{"compound": "Ti4SnSiC2", "space_group": "P-6m2", "system": "+1% uniaxial strain along [11-20]", "method": "DFT (PBEsol)", "density of states within about 0.2 eV of the Fermi energy [states/eV per atom]": 0.402, "ΔE vs. the undeformed cell [meV per atom]": 0.967, "uniaxial stress (+ tensile, − compressive) [GPa]": 2.433}
{"compound": "rhombohedral AgHg₂Mg₄Rh", "space_group": "R3̄m", "method": "SevenNet-0 (machine-learned potential)", "elastic constant C44 [GPa]": 9.54, "ν (Hill average)": 0.420, "v_L (polycrystal) [km s⁻¹]": 3.260, "v_t (polycrystal) [km s⁻¹]": 1.211, "Debye characteristic temperature from elastic data [K]": 154.2}
{"compound": "AgCu2O4", "space_group": "P-1", "system": "P-1 order with 67% unlike pairs", "method": "r2SCAN meta-GGA", "density of states within about 0.4 eV of the Fermi energy [states/eV per atom]": 0.420}
{"compound": "Sb4S2Se3Te", "space_group": "Pm", "method": "PET-OMAD-S+D3(BJ) (machine-learned potential)", "bulk modulus [GPa]": 44}
{"compound": "Y3Ru4Sb", "space_group": "R-3m", "method": "DFT (PBEsol)", "average volume per atom [A^3/atom]": 18.0}
{"compound": "rhombohedral Al₈CaY₃", "space_group": "R3m", "system": "biaxially strained by -3% in the (0001) plane", "method": "AM05", "density of states within about 0.4 eV of the Fermi energy [states/eV per atom]": 0.537}
{"compound": "rhombohedral ClHLi₂", "space_group": "R3̄m", "system": "+3% biaxial (0001) strain at constant perpendicular cell length", "method": "WC", "remark": "without LO-TO splitting", "ω_max(Γ) [1/cm]": 721}
{"compound": "monoclinic AlBaBiS₄", "space_group": "C2/m", "method": "DFT (PBEsol)", "remark": "doubtful", "direction-averaged hole mass m_h (harmonic mean) [m0]": 1.449}
{"compound": "tetragonal AuNi₂Ti", "space_group": "P4/mmm", "method": "LAK", "remark": "doubtful: it includes the strain energy of another functional's geometry", "E_f [eV per atom]": -0.13}
{"compound": "Hf10PdPt", "space_group": "C2/m", "method": "HSE06 hybrid DFT", "theoretical energy band gap [eV]": 0.00}
{"compound": "rhombohedral Mg₂O₆PbZr", "space_group": "R3", "system": "biaxially strained by +2% in the (0001) plane", "method": "r2SCAN meta-GGA", "electron effective mass [m0]": 0.56}
{"compound": "orthorhombic Au₃Mn₂Pd₃", "space_group": "Pmmm", "method": "HISS", "average volume per atom [A^3/atom]": 16.1}